## Co5Al4Ge (space group P4/mmm, tetragonal)
r2SCAN meta-GGA results
cell volume per atom: 11.4 Å³ per atom